First-principles data

crystal & case & method & remark & result \\
\hline
bare Co(0001) & reaction Cl* + SiMe3* → SiMe3Cl (ligand's removal by a reducing agent's fragment; following SiMe3Cl → SiMe3* + Cl*; the grafted Si is bonded to three Co of the surface), 0.84 nm² cell & RPBE//r2SCAN+rVV10 & not checked against measurements & activation energy 1.21 eV; E$_{a}$,rev (from adsorbed products) 0.97 eV; overall energy barrier including desorption (largest rise from any state to a later one) 1.21 eV \\
amorphous SiO$_{2}$ film surface with an areal OH density of 4.1/nm² & reaction O-[C4H12NSi]* + HfCl4 → O-HfCl3* + [C4H12NSi]Cl at a full inhibitor layer of bis(dimethylamino)dimethylsilane (bound by SiMe2(NMe2)2 + H* → SiC4H12N* + C2H7N; 2.1 per nm²), 1.45 nm² of surface per supercell & ωB97M-V//r2SCAN+rVV10 & not checked against measurements; from a constrained structure, not a true saddle; one patch of a glass that a learned potential made; the slab has a lower form & transition-state energy referenced to the reactants at infinite separation 0.09 eV; activation energy from the adsorbed state 1.45 eV \\
a-InGaZnO$_{4}$ (cooling rate 270 K/ps) & O atom (bonded to 2 In, 1 Ga and 1 Zn; 3.12 Å from the defect) at interstitial H (charge -1; as a hydroxyl; nearest metals Zn at 2.3 Å, In at 2.5 Å, In at 2.6 Å, In at 2.7 Å and In at 2.9 Å) & r2SCAN & not checked against measurements; a learned potential made the glass; metals trap two of the electrons, and in HSE06 such forms are almost never as stable as charge +1; without the cell's charged background, about 0.2 eV higher per unit of positive charge; with the core hole its sign may differ & initial-state ΔBE(O 1s) vs. the O mean in the defect-free film -0.27 eV; initial-state chemical shift of the O 1s XPS binding energy from the same atom's defect-free value -0.25 eV \\
gaseous Ru(EtCp)(dmpd) & 10 Pa in 100 Pa of N2, dmpd: 2,4-dimethylpentadienyl & unimolecular rate theory on r2SCAN-D4//PBE0-D3(BJ) & the same calculation in ωB97M-V missed its lab check on main-group rates & upper-limit log10 k$_{tot}$ (k$_{tot}$ in s⁻¹), single-step unimolecular dissociation, all channels, 100 °C -22.2; upper-limit log10 k$_{tot}$ (k$_{tot}$ in s⁻¹), single-step unimolecular dissociation, all channels, 200 °C -13.4; upper-limit log10 k$_{tot}$ (k$_{tot}$ in s⁻¹), single-step unimolecular dissociation, all channels, 300 °C -7.6; upper-limit log10 k$_{tot}$ (k$_{tot}$ in s⁻¹), single-step unimolecular dissociation, all channels, 400 °C -3.6; minimum possible temperature for the overall single-step unimolecular decomposition rate to reach 0.01 s⁻¹ 450 °C \\
amorphous Al$_{2}$O$_{3}$ film surface with an areal OH density of 7.2/nm² & reaction O-H* + MoO2Cl2 → O-MoO2Cl* + HCl at a full inhibitor layer of 1,2-ethanedithiol (bound by ethanedithiol + OH* → C2H5S2* + H2O; 2.7 per nm²), less one molecule per cell,, supercell area 1.11 nm², p$_{gas}$ = 10 Pa & transition-state theory on HSE06-D3(BJ)//r2SCAN+rVV10 & not checked against measurements; one patch of a glass that a learned potential made; the slab has a lower form; with estimated vibrations & log k (base 10, k in s⁻¹) for the surface reaction from the adsorbed state at 400 °C 4.8 \\
amorphous HfO2 with 6.7 OH per nm² & reaction [C4H4N]* + HfCp(NMe2)3 → NMe2* + [C4H4N]Hf(C5H5)(NMe2)2 (HfCp(NMe2)3 = (cyclopentadienyl)tris(dimethylamido)hafnium) at a full inhibitor layer of pyrrole (bound by pyrrole + OH* → C4H4N* + H2O; 3.3 per nm²), 1.19 nm² cell, gas at 10 Pa & transition-state theory on ωB97M-V//r2SCAN+rVV10 & not checked against measurements; an unconfirmed saddle; one patch of a glass that a learned potential made; with estimated vibrations & Arrhenius activation energy for reaction from the adsorbed state (250 °C) 1.22 eV; log k (base 10, k in s⁻¹) for the surface reaction from the adsorbed state at 250 °C -2.3; log10 of the reverse rate constant in s⁻¹ at 250 °C 0.8; log10 γ (γ = reaction probability per collision) at 250 °C -11.1 \\
reaction Rh(hfac)(CO)2(g) + 4 O3(g) + 1/2 H2(g) → Rh(s) + CF3CHO(g) + CF2O(g) + 2 CO2(g) + 2 CO(g) + 4 O2(g) + HF(g) & hfac: hexafluoroacetylacetonate & CCSD(T) with measured sublimation enthalpies & - & reaction enthalpy ΔH at T = 298 K -14.20 eV \\
clean Ru(0001) & HfCl4 adsorbed on a full inhibitor layer of bis(dimethylamino)dimethylsilane (bound by SiMe2(NMe2)2 → SiC6H17N2* + ½ H2; 1.9 per nm²), less one molecule per cell,, 1.57 nm² of surface per supercell & transition-state theory on r2SCAN+rVV10 & not checked against measurements; with estimated vibrations & Arrhenius activation energy of molecular desorption at 250 °C 3.11 eV; log10(A$_{des}$ / s⁻¹) for molecular desorption at 250 °C 17.6; log10 k$_{des}$ (k$_{des}$ in s⁻¹) for desorption of the intact molecule at 150 °C -19.5; log10 k$_{des}$ (k$_{des}$ in s⁻¹) for desorption of the intact molecule at 250 °C -12.4; log10 k$_{des}$ (k$_{des}$ in s⁻¹) for desorption of the intact molecule at 350 °C -7.6 \\
clean W(110) & reaction WCl5 → WCl4* + Cl* at a full inhibitor layer of aniline (bound by aniline → C6H6N* + ½ H2; 2.0 per nm²), less one molecule per cell,, 1.48 nm² of surface per supercell & rev-vdW-DF2//r2SCAN+rVV10 & not checked against measurements & transition-state energy referenced to the reactants at infinite separation -5.85 eV; activation energy from the adsorbed state 0.22 eV; adsorbed-product state energy with respect to the isolated reactants -6.16 eV \\
amorphous SiBCN (hydrogen content 8 at.%, cell composition Si$_{28}$B$_{24}$N$_{54}$C$_{8}$H$_{10}$) & reaction Si-C + NH3 → Si-NH2 + H-C of one molecule with one Si-C bond, single typical site: bond length 1.88 Å, Si under attack with 3 N and 1 C neighbors, departing C with 1 B and 3 Si neighbors and angles to the bond of 77°, 99° and 115° & PBE0-D3(BJ) on r2SCAN+rVV10 geometries & the glass is a bond-switching model; this glass's gap and easiest reactions may be those of defects & calculated HOMO–LUMO gap at Γ of the initial molecule-free cell 3.95 eV; calculated Γ-point electronic gap of the cell in the initial state (molecule in place, not yet reacted) 4.22 eV; calculated Γ–Γ gap of the periodic cell in the product configuration 4.07 eV \\
reaction SiOH* → OH* + Si* on Si-terminated hexagonal MoSi2(10-11) & - & optB88-vdW//rev-vdW-DF2 & the same calculation in rev-vdW-DF2 missed its lab check & E$_{a}$ from the adsorbed reactant 0.86 eV \\
elemental silicon & substitutional Mn atom (Mn$_{\mathrm{Si}}$), q = -2, S = 5/2, approximately T$_{d}$ symmetry & DD-PBE0 on HSE06 geometries & - & total manganese spin population 4.30 electrons; total silicon spin population 0.70 electrons \\